First-principles data

the reaction CH3OH* → CH3O* + H* on Ru(0001) precovered with 5.9 CH3 per nm², 1.02 nm² cell / harmonic transition-state theory on RPBE//rev-vdW-DF2 (remark: any barrier to entering the layer is left out) / common logarithm of the reaction probability per surface collision from the gas phase at 300 °C, layer blocking not included: -9.0
the reaction chd* → cyclo[CH2CHCHCHCHCH]* + H* on Mo(110) precovered with 1.1 PhMe per nm², 1.75 nm² cell, chd: 1,3-cyclohexadiene / harmonic transition-state theory on rev-vdW-DF2 (remark: this method missed its lab check on clean surfaces' barriers; any barrier to entering the layer is left out; may be too fast, as any rise to the separated fragments isn't counted) / common logarithm of the reaction probability per surface collision from the gas phase at 300 °C, layer blocking not included: 0.0
the reaction Ir(CH2CHCH2)3* → Ir(CH2CHCH2)2* + CH2CHCH2* on Ir(111) precovered with 5.6 CO per nm², 1.61 nm² cell / harmonic transition-state theory on rev-vdW-DF2 (remark: this method missed its lab check on clean surfaces' barriers; the barrier may be too high, as the path starts above the reactants' lowest state; any barrier to entering the layer is left out; no saddle was found on the path; may be too fast, as any rise to the separated fragments isn't counted) / common logarithm of the reaction probability per surface collision from the gas phase at 300 °C, layer blocking not included: -0.1
the reaction Rh(EtCp)(chd)* → Rh(cyclo[CH2CHCHCHCHCH])(EtCp)* + H* on Rh(111) precovered with 5.7 NH per nm², 1.57 nm² cell, chd: 1,3-cyclohexadiene / harmonic transition-state theory on RPBE//rev-vdW-DF2 (remark: may be too fast, as any rise to the separated fragments isn't counted) / common logarithm of the reaction probability per surface collision from the gas phase at 300 °C, layer blocking not included: -20.7